Calculated properties

We ran GFN1-xTB (tight binding) on SiGe in P-6m2 (+0.75% biaxial strain in the (10-10) plane) and found that its strain energy is 1.188 meV atom⁻¹ and its average in-plane stress (σ$_{xx}$ + σ$_{yy}$)/2 (tensile > 0) is 1.066 GPa.
When AgCdAlTe$_{3}$ in Cm (+1.6% biaxial strain in (001), no Poisson relaxation) is calculated with DFT (PBEsol), the strain energy is 4.720 meV atom⁻¹ and the average in-plane stress (σ$_{xx}$ + σ$_{yy}$)/2 (tensile > 0) is 1.528 GPa.
We ran DFT-LDA on MgCdGe in F-43m (uniaxial strain ∥ [111]: +2.25%) and found that its strain energy is 2.027 meV atom⁻¹ and its axial stress under uniaxial loading (tensile positive) is 1.469 GPa.
When Pu3Sn in P4mm (+1.5% biaxial strain in the (100) plane, other dimensions held) is calculated with DFT (PBEsol) (remark: doubtful), the strain energy is 4.833 meV atom⁻¹.
We ran optPBE-vdW on ordered GaP$_{0.5}$As$_{0.375}$Sb$_{0.125}$ in P3m1 (uniaxial strain ∥ [11-20]: +2%) and found that its strain energy is 2.882 meV atom⁻¹ and its axial stress under uniaxial loading (tensile positive) is 2.031 GPa.
We ran r2SCAN meta-GGA on La2Sn2O7 in Fd-3m (+2.25% shear strain between [001] and [110]) and found that its strain energy is 2.031 meV atom⁻¹ and its shear stress component is 2.055 GPa.
When ordered TiSi$_{0.5}$Ge$_{0.5}$ in Pmmm (+1.5% shear, axes [001] and [100]) is calculated with PET-OMat-S (machine-learned potential), the strain energy is 0.476 meV atom⁻¹ and the shear stress component is 0.664 GPa.
When Ni$_{4}$Cu$_{5}$Sn$_{3}$ in P3m1 (+1% biaxial strain in (11-20), no Poisson relaxation) is calculated with PET-OMat-S (machine-learned potential), the strain energy is 2.482 meV atom⁻¹ and the average in-plane stress (σ$_{xx}$ + σ$_{yy}$)/2 (tensile > 0) is 2.840 GPa.
We ran CHGNet 0.3.0 (machine-learned potential) on hexagonal cadmium selenide (+2.25% shear, axes [11-20] and [0001]) and found that its strain energy is 0.342 meV atom⁻¹ and its shear stress component is 0.214 GPa.
We ran r2SCAN meta-GGA on In$_{5}$GaAs$_{2}$Sb$_{4}$ in Cm (ε$_{biax}$ = +1% in the (010) plane) and found that its strain energy is 1.862 meV atom⁻¹ and its average in-plane stress (σ$_{xx}$ + σ$_{yy}$)/2 (tensile > 0) is 0.967 GPa.
We ran PET-OMat-S (machine-learned potential) on MnP-type WP in Pnma (+1.8% shear strain between [001] and [100]) and found that its strain energy is 2.208 meV atom⁻¹ and its shear stress component is 2.633 GPa.
We ran MACE-MPA-0 (machine-learned potential) on Y3Lu3Ta2O14 in C2 (+3.6% shear strain between [010] and [001]) and found that its strain energy is 5.182 meV atom⁻¹ and its shear stress component is 3.465 GPa.
We ran CHGNet 0.3.0+D3(BJ) (machine-learned potential) on lead zirconate (PbZrO$_{3}$) in Amm2 (uniaxial strain ∥ [001]: -1.5%) and found that its strain energy is 0.933 meV atom⁻¹ and its axial stress under uniaxial loading (tensile positive) is -1.351 GPa.
We ran DFT (PBEsol) on tetragonal lanthanum vanadate (uniaxial strain ∥ [100]: +1%) and found that its strain energy is 0.750 meV atom⁻¹ and its axial stress under uniaxial loading (tensile positive) is 1.673 GPa.
When NiAuSn$_{8}$ in C222 (ε$_{biax}$ = -3% in the (001) plane) is calculated with r2SCAN meta-GGA (remark: doubtful), the strain energy is 21.43 meV atom⁻¹.
We ran PET-OMat-S (machine-learned potential) on Ta$_{2}$W$_{3}$N$_{5}$ in Amm2 (+2% biaxial strain in (001), no Poisson relaxation) and found that its strain energy is 21.71 meV atom⁻¹ and its average in-plane stress (σ$_{xx}$ + σ$_{yy}$)/2 (tensile > 0) is 15.51 GPa.